First-principles data

[PBE] tetragonal Sr3NbHf2O9 in P4/mmm: average volume per atom = 13.9 Å^3/atom